DFT results

Task: estimate the optB88-vdW//rev-vdW-DF2 result for MoOCl4* → MoOCl3* + Cl* on Mo(321) precovered with 16.2 B/nm² (1.11 nm² cell) (remark: the same calculation in rev-vdW-DF2 missed its lab check on clean surfaces' barriers; it may split as it lands; the search may have missed a lower arrangement of the layer).
Answer: activation energy from the adsorbed reactant 0.00 eV